Calculated properties

gaseous ZrCl3(SMe), name: trichloro(methanethiolato)zirconium / ωB97M-V without VV10//ωB97X-D3(BJ) (remark: not checked against measurements) / static isotropic electronic polarizability α_iso: 17.3 Å^3